Task: estimate the r2SCAN+U result for the NiAsO3(-111) surface (space group P1) (remark: may be polar).
Answer: surface energy 0.80 J/m^2

Q: What does r²SCAN give for the Ti2NbZn(310) surface (space group F-43m)?
A: The WF is 3.66 eV.

Task: estimate the r2SCAN+U result for Ti5Nb2O14 (space group Cmm2).
Answer: theoretical direct band gap 0.20 eV

Task: estimate the r²SCAN result for the (100) surface of MnCo5 (space group Cmmm).
Answer: surface energy 2.44 J/m^2

Q: What does r²SCAN give for the (100) surface of half-Heusler YPdSb (space group F-43m)?
A: The IP is 3.56 eV.

Q: What does diffusion Monte Carlo on cohesion (with LDA's fixed nodes, against r2SCAN) give for Ca3SiBr2 (space group C2/m)?
A: The ΔE_coh (DMC − DFT) is -0.16 eV/atom.

Q: What does r²SCAN give for the (01-11) surface of Ni2ZnSi2 (space group P-3m1) (no spin)?
A: The WF is 4.62 eV.

Task: estimate the r²SCAN result for Ni5SnAs (space group P4/mmm).
Answer: ΔH_f -0.19 eV/atom

Q: What does r²SCAN give for Ti2V2Co (space group I4/mmm) (remark: the magnetic order is undecided)?
A: The highest magnetic moment on any atom is 1.19 Bohr magnetons, the magnetic polarization J is 0.00 T, the magnitude of the spin polarisation of the Fermi-level density of states is 0.00 % and the min(E_non-FM) − E_FM is -3 meV per magnetic atom.

Q: What does r²SCAN give for the (10-1) surface of ZnZr6N3 (space group P21/m)?
A: The surface energy is 1.83 J/m^2.

Task: estimate the r2SCAN+rVV10 result for the AgFe2GaTe4(102) surface (space group I-42m).
Answer: IP 4.98 eV

Q: What does r²SCAN give for chalcopyrite CuGaS2 (space group I-42d)?
A: The crystallographic density D_x is 4.41 g/cm³, the formation energy with respect to competing phases is -69 meV atom⁻¹ and the cohesive energy E_c is 3.86 eV/atom.
Experimentally, it has a density of 4.4 g/cm³ (gallite, calculated from crystal cell).

Q: What does spin-polarised G0W0@r2SCAN give for Mn3Ga2O8 (space group C2/m) (start: r²SCAN)?
A: The lowest empty d level relative to the conduction band minimum (G0W0 on top of r²SCAN) is 0.00 eV.

Task: estimate the r²SCAN result for MnCoAl2 (space group I4/mmm).
Answer: ΔH_f -0.35 eV/atom

Task: estimate the r²SCAN result for V3Se4 (space group C2/m).
Answer: ΔH_f -1.05 eV/atom

Task: estimate the r²SCAN result for CaNi2As2 (space group I4/mmm).
Answer: modulus of rigidity 46 GPa and Young's modulus of elasticity 117 GPa